compound	system	method	remark	result
α-cristobalite SiO2(101) slab terminated by 4.9 single Si–OH groups per nm² of surface	etch step (*O)3SiCl + Cl2(g) → (*O)2SiCl2 + *OCl (Cl2 breaking the Si-O back bond), 1.63 nm² cell	r²SCAN+rVV10	charges from the smooth valence density	net charge of the gas-derived atoms at the transition state from Bader analysis -0.45 e; Σq_Bader (gas-derived atoms, products adsorbed) -0.55 e
β-Si3N4(0001) with 6.0 NH2 and 6.0 NH per nm²	etch step (*N)2(*NH)SnF + H2O(g) → (*N)2SnF(OH)···*NH2 (H2O adding across the Sn-N back bond (to *NH); Sn in place of the reacting Si atom), 1.50 nm² cell	r²SCAN+rVV10	charges from the smooth valence density	net charge of the gas-derived atoms at the transition state from Bader analysis -0.06 e; Σq_Bader (gas-derived atoms, products adsorbed) -0.14 e
bare bixbyite In2O3(111)	etch step HCl(g) → Cl (on 2 In) + H (on 1 O) (HCl splitting its H-Cl bond, starting over In and O), 1.78 nm² cell	r²SCAN+rVV10	charges from the smooth valence density	Σq_Bader (gas-derived atoms, products adsorbed) -0.02 e